When intermetallic Zr4RhAl (space group I422) is calculated with r2SCAN, the nearest neighbours (Rh–Al) is 2.66 Å and the nearest neighbours (Zr–Rh) is 2.87 Å.